Simulation summary

* Ga₄PAs₃ (Pc): PBEsol electron effective mass m* 0.05 mₑ; vs measured: GaP0.25As0.75 (alloy, F-43m): electron mass 0.15 m_e (5.7e+18 carriers per cm³, 300 K, n-type, reflectivity and Faraday rotation)
* LiNbO3-type SnZnO₃, -1% strain applied along the [112̄0] axis: PBEsol electron effective mass m* 0.19 mₑ
* Ga₃InN₄ (Pm), +1% strain applied along the [010] axis: SCAN electron effective mass m* 0.13 mₑ
* Hf₂ZnMgO₆ (R3), under biaxial strain of -2.4% in the (0001) plane, other dimensions fixed: PBEsol electron effective mass m* 1.57 mₑ
* In4SeS3 (Pm): WC (remark: doubtful: the k-points may have missed a band edge, or a crossing of bands) electron effective mass m* 0.31 mₑ
* NbScO₄ (P4̄m2): PBE (remark: doubtful) electron effective mass m* 0.62 mₑ
* SSi₃O₈ (C2): PBEsol electron effective mass m* 1.47 mₑ
* AgBiI4 (Imma), +1.5% shear strain between [100] and [001]: r²SCAN (remark: doubtful) electron effective mass m* 0.40 mₑ
* Al2TeSe (R3m): LDA electron effective mass m* 0.34 mₑ
* Lu2CdSe4 (Fd-3m), +1.5% biaxial strain in the (110) plane: PBE electron effective mass m* 0.13 mₑ
* AlInMgO₄ (R3m): PBEsol+D3(BJ) electron effective mass m* 0.30 mₑ
* La₃Cs₃Si₂Br₄ (Cc): r²SCAN (remark: doubtful) electron effective mass m* 1.57 mₑ
* AlGaIn₂O₆ (R3): PBEsol electron effective mass m* 0.23 mₑ
* VTaLiNaO₆ (R3), +1.2% biaxial strain parallel to (112̄0): LDA (remark: doubtful) electron effective mass m* 2.05 mₑ
* hexagonal BN, +2% biaxial strain parallel to (0001): LDA electron effective mass m* 0.51 mₑ
* 8H-SiC (P6₃mc), under biaxial strain of +1.5% in the (0001) plane, other dimensions fixed: PBE electron effective mass m* 0.39 mₑ; vs measured: unstrained SiC (alpha, wurtzite, P63mc): electron mass 0.6 m_e (300 K)
* Ba2PbTiO6 (Fm-3m): LAK electron effective mass m* 0.35 mₑ
* MoWO₆ (P2₁), +2% biaxial strain parallel to (001): PBEsol (remark: doubtful) electron effective mass m* 0.41 mₑ
* AlGa₂Sb₃ (P3m1): PBEsol+D3 electron effective mass m* 0.03 mₑ
* SnSi₄C₅ (R3m), +1.6% strain applied along the [0001] axis: PBE electron effective mass m* 0.34 mₑ
* wurtzite CdS (P6₃mc): r²SCAN electron effective mass m* 0.16 mₑ; vs measured: electron mass 0.2 m_e (300 K)
* marcasite FeS₂, under biaxial strain of +3% in the (001) plane, other dimensions fixed: r²SCAN electron effective mass m* 1.60 mₑ
* InGa5N6 (Cm), +2% uniaxial strain along [100]: PBEsol electron effective mass m* 0.13 mₑ
* Ti₂N₂O (Cmc2₁), +1.2% shear, axes [100] and [001]: PBE electron effective mass m* 0.95 mₑ